Simulation summary

## isolated slab with 6 metal-atom layers built from bulk ferroelectric Pca21 Hf₀.₅Zr₀.₅O₂ in the (001) orientation, polar axis c, Hf and Zr in alternate planes, with 1 × (O replaced by N on the positive face and H⁺ added on the negative face) per 26 Å² cell
PBEsol on r2SCAN+rVV10 geometries results
remark: not checked against measurements; rough, as the bare film leaves this phase
ΔE_rxn per surface charge pair for bare slab + NH₃ → modified slab + H₂O: 2.640 eV

## β-Ga2O3 [C2/m], Ca on Ga's site next to a vacancy of O, on the O site with 3 Ga neighbours at a mean 1.91 Å and the Ga site with 6 O neighbours at a mean 2.00 Å, net spin 1 μB at charge +2 and 0 μB at charge +1, in a metastable form at charge +2
DD-r2SCAN results
remark: the carrier changes its orbital on the way; such barriers missed their lab check, and real ones can be far lower
classical electron-capture energy barrier from the crossing of the configuration-coordinate curves, initial charge +2: 1.72 eV
Marcus electron-capture barrier, q = +2: 1.90 eV

## Mo(110)-(2×1)-O with O in threefold hollows at half-monolayer coverage, band of the Mo-N stretch of NH2 bonded to Mo and N (mixed with the skeletal bend at NH bonded to two Mo and N; one mode per cell) at the reacting site after the step N2H4 → NHNH2* + H* (N2H4 dissociates at a bond to H), in-plane cell area of 1.1 nm²
rev-vdW-DF2 results
remark: such values missed their lab check in r2SCAN+rVV10; the product may have lower forms
wave number (harmonic): 400 cm^-1

## β-Ga₂O₃ (space group C2/m) doped with 1.6×10²¹ cm⁻³ Re (4.17% substitution on the Ga sublattice), uncharged dopants in a regular array, each next to 6 oxygen atoms, r2SCAN lattice as before doping, mirror-only site symmetry, SOC ignored
LAK on r2SCAN geometries results
remark: not checked against measurements; dopant states pin the Fermi level, so the carrier count is an estimate
average position of the lowest minority-spin Re d state in the conduction band above E_VBM: 3.88 eV
lowest minority-spin conduction-band Re d level, bottom relative to E_VBM: 3.82 eV
top of the lowest Re d level in the minority-spin channel of the conduction band above the valence band maximum: 3.91 eV
occupation of the lowest Re d level in the conduction band in the minority-spin channel: 81 %
Re character of the lowest minority spin Re d-derived conduction-band level: 81 %

## AbbA BccB → AbbA CaaC sliding transition in GaSe-type In₂SSe bilayers with S faces at the interface (Se-In-In-S below, S-In-In-Se above), anion positions in capital letters, lowest atomic plane first
LDA results
remark: not checked against measurements
monolayer C11^2D: 61.6 N/m
monolayer C12^2D: 17.8 N/m

## perovskite BaZrO₃ with 1 V_Zr + 2 V_O per 8 f.u., lowest-energy configuration found, zero stress, space group Pm, pseudocubic axes with a ≤ b ≤ c
LDA results
remark: the same calculation in PBEsol on the r2SCAN+rVV10 structure missed its lab check
optical dielectric constant along the a axis: 4.63
high-frequency dielectric constant along b: 4.64
high-frequency dielectric constant along c: 4.66

## Si(100)-(2×1):H with one H bonded to each Si of every dimer, band of the bend of CH bonded to two C and Ru (the 5th highest in wavenumber of 5 such; one mode per cell) at the reacting site after the step Si-H* + Ru(EtCp)(dmpd) → Si-Ru(EtCp)* + Hdmpd (dmpd = 2,4-dimethylpentadienyl), in-plane cell area of 1.2 nm²
rev-vdW-DF2 results
remark: not checked against measurements; the product may have lower forms
infrared intensity per cell for polarization perpendicular to the surface: 6.9 km/mol

## heterostructure of monolayer PtS₂ on polar monolayer α-In₂Se₃, cells: 2×2 on √3×√3, twist: 30°, polar layer: strained to match, dipole away from PtS₂, sixfold side at the interface
optB86b-vdW results
remark: not checked against measurements; sensitive to the choice of valence shells
interlayer binding energy Eb: 17.30 meV/Å²
perpendicular distance between facing atomic planes of neighbouring layers: 3.220 angstrom

## a-InZnO (In:Zn = 1:5), O atom (bonded to 1 In and 3 Zn at 1.97 to 2.18 Å) (the lower in coupling of 2 such), pristine, quenched model 3
LAK on r2SCAN geometries results
remark: such values missed their lab check; a learned potential made the glass
NQCC C_Q for ¹⁷O: 1.50 MHz

## amorphous Ga-Zn oxide (Ga:Zn = 2:1), O atom (bonded to 2 Ga and 1 Zn; 3.52 Å from the defect) at interstitial H (charge -1; as a hydroxyl; nearest metals Zn at 2.3 Å, Ga at 2.5 Å, Ga at 3.1 Å, Zn at 3.4 Å and Ga at 3.4 Å)
HSE06 on r2SCAN geometries results
remark: such values missed their lab check; a learned potential made the glass; metals trap two of the electrons
NQCC C_Q for ¹⁷O: 5.62 MHz

## (111)-oriented polar orthorhombic Hf₀.₅Zr₀.₅O₂ (space group Pca2_1) between short-circuited (0001)-oriented ruthenium electrodes, 6 cation planes thick, ordered alloy, hcp Ru strained to fit the film, abrupt single-domain model, polarization counted from cubic fluorite, with Nb in place of the metal of the electrode's first plane at its top interface, at the top electrode
PBEsol with a finer k-mesh on r2SCAN+rVV10 geometries results
remark: the same calculation in r2SCAN+rVV10 missed its lab check; includes any change in the interface's bonding
switching-induced shift of the electron injection barrier (P away from minus toward the electrode): -0.22 eV

## wurtzite CdSe (P63mc) with Ga on 6.25% of the Cd sites (1.1×10²¹ cm⁻³), periodic array of neutral dopants, at the undoped r2SCAN+rVV10 lattice, no spin-orbit coupling
HSE06 on r2SCAN geometries results
remark: not checked against measurements
unfolded-band spectral weight at kF: 52 %
fraction of the band's weight on gallium at the Fermi surface: 25 %
projection of the pristine host band onto the atom the dopant replaces, at the Fermi surface: 2.8 %

## a-InZnO (In:Zn = 5:1), nearest metal to an H on metal at interstitial H (charge -1)
LAK ΔSCF on r2SCAN geometries results
remark: not checked against measurements; a learned potential made the glass; without the cell's charged background, about 0.2 eV higher per unit of positive charge; some sites include a lasting rearrangement of the glass; most sites probably have a lower form
site-averaged Zn 2p CLS (5 Zn sites, site BE minus mean Zn BE in the defect-free film): -0.11 eV
lower end of the range of Zn 2p binding-energy shifts ΔEb at 5 Zn sites (zero at the Zn mean of the film without defects): -0.32 eV
Zn 2p core-level binding energy shift relative to the Zn average in the defect-free film (maximum over 5 sites where the atom is Zn): 0.10 eV

## S in place of one Si atom 3.3 Å below the Ni/Si-terminated NiSi(010) surface, axes b < a < c
BEEF-vdW on rescaled rev-vdW-DF2 geometries results
remark: the same calculation in rev-vdW-DF2 missed its lab check on pure metals
E_f(S_Si) referenced to H₂S(g) − H₂(g) and solid Si: 1.11 eV
segregation energy relative to the equivalent site 5.0 Å below the surface (negative if this site is favored): 0.03 eV

## a-GaZnO (Ga:Zn = 5:1), O atom (neighbours Ga at 1.89 Å (which has 4 O), Ga at 1.93 Å (4 O), Ga at 1.94 Å (4 O); 2.22 Å from the defect) at an O vacancy (charge +2; the missing O was bonded to 3 Ga; nearest metals Ga at 2.2 Å, Ga at 2.3 Å, Ga at 2.4 Å, Ga at 2.9 Å and Ga at 3.3 Å), 1 eV broadening applied, energy calibrant: measured ZnO peak
LAK with a full core hole on r2SCAN geometries results
remark: such values missed their lab check; a learned potential made the glass
photon energy at which the O K-edge absorption cross section first reaches 0.25 Mb: 532.86 eV
centroid energy of the O K-edge absorption spectrum between 528 and 548 eV: 538.30 eV
X-ray absorption peak energy Ep (O K edge, 1st of 2 peaks): 534.3 eV
photon energy of O K-edge absorption peak 2 of 2: 544.1 eV

## dititanium nitride [P4₂/mnm], scandium impurity atoms dissolved, chemical potentials bounded by the elemental phases or spontaneous vacancy formation, competing compounds not considered
RPBE on r2SCAN geometries results
remark: the same calculation in r2SCAN missed its lab check
Q (V_Ti mechanism, equilibrium, Ti-rich, from the most stable site): 5.62 eV
equilibrium activation energy for diffusion by the Ti vacancy mechanism, relative to its most stable site (N-rich limit): 3.85 eV

## a-InGaO (In:Ga = 2:1), In atom (bonded to 7 O; 2.36 Å from the defect) at interstitial H (charge -1; as a hydroxyl; nearest metals In at 2.1 Å, In at 2.4 Å, In at 2.4 Å, In at 2.7 Å and In at 2.8 Å)
LAK on r2SCAN geometries results
remark: such values missed their lab check, which had only other elements; a learned potential made the glass; the structure isn't a minimum in HSE06; it may ionize in a larger cell; metals trap two of the electrons, and in HSE06 such forms are almost never as stable as charge +1; the sign means little, as η is near 1
QCC C_Q for In-115: -147 MHz

## monoclinic zirconia, substitutional Ga on the Zr site neighboring a vacancy on the O sublattice, charge +2, spin 1/2, on the O site with 3 Zr at a mean 2.09 Å, about C1 symmetry, nucleus: Zr with 7 O at 2.03 to 2.68 Å, 2.68 Å from the atom with the most spin
HSE06 results
⁹¹Zr quadrupole coupling constant CQ: -68.0 MHz
EFG asymmetry parameter η: 0.18
spin density integrated over the atom's Voronoi cell: -0.005 electrons
s-orbital spin population in the atom's PAW sphere: -0.001 electrons
Nd↑ − Nd↓ in the atom's PAW sphere: -0.002 electrons

## hydroxylated cubic bixbyite In₂O₃(111) (3.4 bridging OH/nm²), surface In atom (bonded to 5 O, and to O of the adsorbate; 1.4 Å below the adsorbate-free surface's top heavy atom; one of 2 alike) beside the adsorbed product of the step OH* + CF3COOH → O2CCF3* + H2O, surface concentration Γ = 0.56 nm⁻²
r2SCAN ΔSCF on r2SCAN+rVV10 geometries results
remark: its lab check passed, but had no case like this; the product may have lower forms
indium 3d5/2 core-electron binding energy shift (ΔCEBE) from the same level in the substrate: 0.21 eV
initial-state contribution to the substrate-referenced indium 3d5/2 binding-energy shift: 0.08 eV
relaxation contribution to the In 3d5/2 chemical shift with respect to the substrate peak: 0.13 eV

## gas-phase dissociative electron attachment e⁻ + BMe2(NC4H8) → BMe2⁻ + NC4H8, ligand: pyrrolidino
r2SCAN-D4//ωB97X-D3(BJ) results
remark: not checked against measurements
thermochemical threshold Eth(0 K): 5.06 eV

## AlN(0001) carrying 0.75 F per outermost Al atom, with 2.0 N/nm² each replaced by 3 F, removal of one surface atom as AlF3(g), surface area of 1.00 nm² per cell
HSE06//r2SCAN+rVV10 results
remark: not checked against measurements; a rebuilt layer, which a real surface needn't reach; an upper bound; the polar slab has an unscreened field
energy of removal at the most favourable site found, using surface ligands where any are needed: 3.25 eV

## (0001) face of beta-Si₃N₄ carrying 6.0 NH₂ and 6.0 NH groups per square nanometer, etch step (*N)SiF3 + FNO(g) → *N(NO) + SiF4(g) (FNO breaking the last Si-N back bond; once the site has reacted with 2 HF), simulation cell of 1.50 nm²
r2SCAN+rVV10 results
change in zero-point energy from the adsorbed reactant to the transition state: 0.02 eV
zero-point correction to the barrier measured from the separated reactants: 0.05 eV
ZPE correction to E_ads (before reaction): 0.03 eV
vibrational zero-point energy of the separated products relative to that of the separated reactants: 0.05 eV

## HF-mediated cleavage, with H₃PO₄, of the Si–O bond in the SiO_xN_y cluster Si(NH₂)(OH)₂–OSiH₃ in aqueous solution, with 3 extra waters treated explicitly, 1 mol L⁻¹ preassembled etchant, via an associative path other than the lowest path identified
ωB97M-V/SMD//B3LYP-D4 results
remark: this method missed its lab check
Gibbs energy of activation at 25 °C taken as the largest increase from the reactants or any preceding minimum: 62.6 kJ/mol

## the reaction Al(CH3)3* → Al(CH3)2* + CH3* on Al/Rh-terminated RhAl(110) precovered with 15.8 Rh per nm², 1.01 nm² cell
rev-vdW-DF2 results
remark: this method missed its lab check on clean surfaces' barriers; only an estimate, as no saddle converged; the clean surface's value is doubtful; further bonds break past the saddle
change in transition-state energy from the clean surface, with both energies relative to the gas: -0.95 eV

## Ti₂AlN [P6₃/mmc], vacancy-mediated Pd diffusion, replacing aluminum, with an aluminum-site vacancy as its partner
r²SCAN results
Bader charge of Pd in the lowest-energy configuration: -1.97 e
μ(Pd) in the lowest-energy state: 0.03 Bohr magnetons
defect-induced volume change upon relaxation, lowest-energy state: 0.1 Å3
shortest Pd-Ti distance in the lowest-energy state: 2.81 angstrom
shortest Pd-Al distance in the lowest-energy state: 2.83 angstrom

## rearranged form of bare monoclinic HfO2(001), then modified (added HCl: 0.9 per nm²), recoil ejection of H from the surface, kick along the outward normal to the H atom, which has 1 H-O bond to the surface and is outermost, 1.06 nm² cell at 0 K
r2SCAN molecular dynamics results
remark: not checked against measurements; from the kinematics of one elastic head-on hit from behind, so not a sputtering threshold
minimum He projectile energy E_min for the threshold recoil: 8.43 eV
minimum Ne projectile energy E_min for the threshold recoil: 29.9 eV
minimum Ar projectile energy E_min for the threshold recoil: 56.5 eV
minimum Kr projectile energy E_min for the threshold recoil: 115 eV
minimum Xe projectile energy E_min for the threshold recoil: 179 eV
electron beam energy at the knock-on threshold: 2.49 keV

## Ru(0001), with a full layer of H in fcc hollows, S atom (in a molecule with no bond to the surface; bonded to H and C) of intact adsorbed PhSH, coverage 0.99 per nm²
r2SCAN on r2SCAN+rVV10 geometries results
remark: a charge-transfer final state, so the main line may lie higher
Q_Bader of S (final state, incl. core-hole charge): -0.05 e
adsorbate Bader electron gain in the core-hole state (overstates charge transfer): 0.43

## a-InGaZnO₄ surface at a coverage of 6.9 OH/nm², band of the Al-O stretch of OH bonded to Al and In (one mode per cell) at the reacting site before the step O-H* + O-AlCl2* → (O)2AlCl* + HCl (earlier: AlCl3 monomer binds at O-H and loses Cl as HCl), in-plane cell area of 1.2 nm²
GGA-PBEsol results
remark: such values missed their lab check in r2SCAN+rVV10; one small patch, and a learned potential made the glass; other bonds also changed, which the equation doesn't show
wave number (harmonic): 693 cm^-1

## Co [P63/mmc], in uniaxial strain normal to (10-10), lateral lattice held
GGA-PBEsol results
minimum eigenvalue of the acoustic tensor at 12% tensile strain: 3.4 GPa

## a-Al₂O₃ surface, OH coverage 7.2 nm⁻², reaction O-H* + TiCl4 → O-TiCl3* + HCl (first ligand exchange), A = 1.11 nm² per surface cell
HSE06-D3(BJ)//r2SCAN+rVV10 results
remark: r2SCAN+rVV10 missed its lab check on barriers; a lower path may exist; one patch of a glass that a learned potential made; other bonds change too
surface reaction barrier from the adsorbed reactant, E_act: 0.67 eV
ETS relative to separated reactants: -1.08 eV
reverse barrier from the adsorbed products: 0.33 eV
overall energy barrier including desorption (largest rise from any state to a later one): 0.67 eV

## hexagonal gallium nitride, substitutional Li on the Ga site neighboring substitutional Mg on the Ga site, overall spin moment 1 μB when the defect charge is -2, 0 μB when it is -3
HSE06 results
remark: the pair isn't bound at some charges; such values missed their lab check
PL band width W(0 K) for hole capture by the -3 state: 0.40 eV

## alpha-quartz SiO2 [P3221], vacancy of O next to a vacancy of Si, in its lowest form at each charge
HSEsol results
remark: depends on the cell's size; not checked against measurements
pressure coefficient of the (0/-1) charge transition level with respect to the valence band edge: 93 meV/GPa
pressure coefficient of EC − ε(0/-1): 11 meV/GPa